Simulation summary

According to r2SCAN+rVV10, bis(ethylcyclopentadienyl)ruthenium adsorbed on a full inhibitor layer of (dimethylamino)trimethylsilane (bound by SiMe3(NMe2) → SiC5H14N* + ½ H2; 2.0 per nm²), less one molecule per cell, on bare (100) face of copper (1.01 nm² supercell) (remark: crowded by its periodic images) has a nearest-neighbour distance from the molecule's C to surface Cu of 2.62 Å, a precursor Ru height relative to the top of the undisturbed layer (highest heavy atom) of -0.1 Å and a net charge of the adsorbed molecule by Bader charge analysis of -0.06 e.